First-principles data

Q: What does r²SCAN+rVV10 give for silicon aluminum germanium oxide glass (Si0.5Al0.4Ge0.1O1.8) (remark: a learned potential made the glass)?
A: The harmonic c_V at 100 K is 0.251 kJ/(kg K), the harmonic c_V at 150 K is 0.400 kJ/(kg K), the harmonic c_V at 200 K is 0.526 kJ/(kg K), the harmonic c_V at 250 K is 0.630 kJ/(kg K), the harmonic c_V at room temperature is 0.715 kJ/(kg K) and the harmonic c_V at 400 K is 0.841 kJ/(kg K).

Q: What does r²SCAN+rVV10 give for germanium silicon bismuth oxide glass (Ge0.72Si0.15Bi0.13O1.935) (remark: a learned potential made the glass; the cells have voids)?
A: The harmonic c_V at 100 K is 0.201 kJ/(kg K), the harmonic c_V at 150 K is 0.286 kJ/(kg K), the harmonic c_V at 200 K is 0.351 kJ/(kg K), the harmonic c_V at 250 K is 0.404 kJ/(kg K), the harmonic c_V at room temperature is 0.446 kJ/(kg K) and the harmonic c_V at 400 K is 0.506 kJ/(kg K).

Q: What does r²SCAN+rVV10 give for amorphous Al51Si49 oxynitride with 43% N (remark: a learned potential made the glass)?
A: The harmonic c_V at 100 K is 0.205 kJ/(kg K), the harmonic c_V at 150 K is 0.368 kJ/(kg K), the harmonic c_V at 200 K is 0.514 kJ/(kg K), the harmonic c_V at 250 K is 0.638 kJ/(kg K), the harmonic c_V at room temperature is 0.741 kJ/(kg K) and the harmonic c_V at 400 K is 0.890 kJ/(kg K).

Task: estimate the r²SCAN+rVV10 result for Si-doped HfO2 glass (24 cation % Si) (remark: a learned potential made the glass).
Answer: harmonic c_V at 500 K 0.372 kJ/(kg K) and harmonic c_V at 600 K 0.387 kJ/(kg K)

Q: What does r²SCAN+rVV10 give for niobium gallium titanium oxide glass (Nb0.78Ga0.15Ti0.07O2.315) (remark: a learned potential made the glass; the cells have voids)?
A: The harmonic c_V at 100 K is 0.204 kJ/(kg K), the harmonic c_V at 150 K is 0.308 kJ/(kg K), the harmonic c_V at 200 K is 0.388 kJ/(kg K), the harmonic c_V at 250 K is 0.448 kJ/(kg K), the harmonic c_V at room temperature is 0.494 kJ/(kg K) and the harmonic c_V at 400 K is 0.553 kJ/(kg K).

Task: estimate the r2SCAN result for Zr-Ta-Si glass (25 at.% Ta and 20 at.% Si, balance Zr) (remark: a learned potential made the glass).
Answer: harmonic c_V at 100 K 0.159 kJ/(kg K), harmonic c_V at 150 K 0.196 kJ/(kg K), harmonic c_V at 200 K 0.215 kJ/(kg K), harmonic c_V at 250 K 0.225 kJ/(kg K), harmonic c_V at room temperature 0.231 kJ/(kg K) and harmonic c_V at 400 K 0.238 kJ/(kg K)

Task: estimate the r2SCAN result for Co-Ta-W glass (10 at.% Ta and 6 at.% W, balance Co) (remark: a learned potential made the glass; some cells are partly ordered).
Answer: harmonic c_V at 500 K 0.309 kJ/(kg K) and harmonic c_V at 600 K 0.311 kJ/(kg K)

Q: What does r²SCAN+rVV10 give for Te-In-Ge glass (14 at.% In and 11 at.% Ge, balance Te) (remark: a learned potential made the glass)?
A: The harmonic c_V at 100 K is 0.172 kJ/(kg K), the harmonic c_V at 150 K is 0.190 kJ/(kg K), the harmonic c_V at 200 K is 0.197 kJ/(kg K), the harmonic c_V at 250 K is 0.201 kJ/(kg K), the harmonic c_V at room temperature is 0.203 kJ/(kg K) and the harmonic c_V at 400 K is 0.205 kJ/(kg K).

Task: estimate the r2SCAN result for Fe-Ta-Cr glass (20 at.% Ta and 19 at.% Cr, balance Fe) (remark: a learned potential made the glass; some cells are partly ordered).
Answer: harmonic c_V at 100 K 0.182 kJ/(kg K), harmonic c_V at 150 K 0.238 kJ/(kg K), harmonic c_V at 200 K 0.266 kJ/(kg K), harmonic c_V at 250 K 0.281 kJ/(kg K), harmonic c_V at room temperature 0.289 kJ/(kg K) and harmonic c_V at 400 K 0.299 kJ/(kg K)

Task: estimate the r²SCAN+rVV10 result for S-Se-Ge-Si glass (33 at.% Se, 25 at.% Ge and 8 at.% Si, balance S) (remark: a learned potential made the glass).
Answer: harmonic c_V at 500 K 0.417 kJ/(kg K) and harmonic c_V at 600 K 0.422 kJ/(kg K)

Task: estimate the r²SCAN+rVV10 result for zinc tungsten indium oxide glass (Zn0.74W0.2In0.06O1.43) (remark: a learned potential made the glass).
Answer: harmonic c_V at 100 K 0.205 kJ/(kg K), harmonic c_V at 150 K 0.281 kJ/(kg K), harmonic c_V at 200 K 0.338 kJ/(kg K), harmonic c_V at 250 K 0.380 kJ/(kg K), harmonic c_V at room temperature 0.410 kJ/(kg K) and harmonic c_V at 400 K 0.451 kJ/(kg K)

Q: What does r²SCAN+rVV10 give for aluminum hafnium oxide glass (Al0.51Hf0.49O1.745) (remark: a learned potential made the glass)?
A: The harmonic c_V at 500 K is 0.458 kJ/(kg K) and the harmonic c_V at 600 K is 0.477 kJ/(kg K).

Q: What does r²SCAN+rVV10 give for Sn-Si-O glass (cation ratio Sn:Si = 74:26) (remark: a learned potential made the glass)?
A: The harmonic c_V at 100 K is 0.170 kJ/(kg K), the harmonic c_V at 150 K is 0.255 kJ/(kg K), the harmonic c_V at 200 K is 0.323 kJ/(kg K), the harmonic c_V at 250 K is 0.377 kJ/(kg K), the harmonic c_V at room temperature is 0.418 kJ/(kg K) and the harmonic c_V at 400 K is 0.473 kJ/(kg K).

Q: What does r²SCAN+rVV10 give for Sb-Te-Se-Ge glass (25 at.% Te, 14 at.% Se and 7 at.% Ge, balance Sb) (remark: a learned potential made the glass)?
A: The harmonic c_V at 100 K is 0.178 kJ/(kg K), the harmonic c_V at 150 K is 0.198 kJ/(kg K), the harmonic c_V at 200 K is 0.207 kJ/(kg K), the harmonic c_V at 250 K is 0.211 kJ/(kg K), the harmonic c_V at room temperature is 0.214 kJ/(kg K) and the harmonic c_V at 400 K is 0.216 kJ/(kg K).

Q: What does r²SCAN+rVV10 give for SiAlON glass (28.4 at.% Si, 7.6 at.% Al, 55.7 at.% O and 8.3 at.% N) (remark: a learned potential made the glass; the cells have voids)?
A: The harmonic c_V at 500 K is 0.976 kJ/(kg K) and the harmonic c_V at 600 K is 1.04 kJ/(kg K).

Task: estimate the r²SCAN+rVV10 result for amorphous As38In12Te50 (remark: a learned potential made the glass).
Answer: harmonic c_V at 100 K 0.183 kJ/(kg K), harmonic c_V at 150 K 0.208 kJ/(kg K), harmonic c_V at 200 K 0.219 kJ/(kg K), harmonic c_V at 250 K 0.224 kJ/(kg K), harmonic c_V at room temperature 0.228 kJ/(kg K) and harmonic c_V at 400 K 0.231 kJ/(kg K)